{"formula": "YScCo2Ga10", "sg": "Pmmm", "xc": "PET-OMat-S (machine-learned potential)", "incompressibility [GPa]": 84}
{"formula": "In2AlAs3", "sg": "P3m1", "xc": "DFT (r2SCAN)", "incompressibility [GPa]": 63}
{"formula": "RbNaTa2O6", "sg": "P4/mmm", "case": "lattice parameters set to KNaTa2O6 values", "xc": "DFT (PBE)", "incompressibility [GPa]": 202}
{"formula": "TiSiC2", "sg": "P3m1", "xc": "MACE-MPA-0 (machine-learned potential)", "incompressibility [GPa]": 171}
{"formula": "Zn2Cd3S4Te", "sg": "I-4m2", "xc": "PET-OMat-S (machine-learned potential)", "incompressibility [GPa]": 53}
{"formula": "body-centered tetragonal ZnO", "experiment": "ZnO (4-coordinated): bulk modulus = 142.6 GPa", "xc": "PBE+D3(BJ)", "incompressibility [GPa]": 125}
{"formula": "CaF2-type NiSi2", "xc": "MACE-MPA-0 (machine-learned potential)", "incompressibility [GPa]": 164}
{"formula": "ZnGeN2", "sg": "P-6m2", "xc": "PET-OMAD-S (machine-learned potential)", "incompressibility [GPa]": 170}
{"formula": "Ta2CuAl", "sg": "Pmmm", "xc": "PET-OMat-S (machine-learned potential)", "incompressibility [GPa]": 163}
{"formula": "Fe2SSe", "sg": "P4mm", "xc": "rVV10", "remark": "doubtful", "incompressibility [GPa]": 49}
{"formula": "Sc2GaN3", "sg": "P-3m1", "case": "lattice parameters set to Sc2AlN3 values", "xc": "MACE-MPA-0 (machine-learned potential)", "incompressibility [GPa]": 238}
{"formula": "SnSi7", "sg": "P-43m", "case": "on the lattice of GeSi7", "xc": "DFT-LDA", "incompressibility [GPa]": 111}
{"formula": "Cd3ZnS4", "sg": "P-43m", "case": "lattice parameters set to Cd3ZnSe4 values", "xc": "PBEsol+D3(BJ)", "incompressibility [GPa]": 36}
{"formula": "Ga2AlAs3", "sg": "I-4m2", "case": "lattice parameters set to In2AlAs3 values", "xc": "DFT (PBE)", "incompressibility [GPa]": 29}
{"formula": "rock-salt GeS", "sg": "Fm-3m", "experiment": "GeS (alpha-SnS type, Pnma): bulk modulus = 40.7 GPa", "xc": "DFT (PBE)", "incompressibility [GPa]": 65}
{"formula": "Ba2PSbO6", "sg": "Fm-3m", "xc": "MACE-MPA-0 (machine-learned potential)", "incompressibility [GPa]": 129}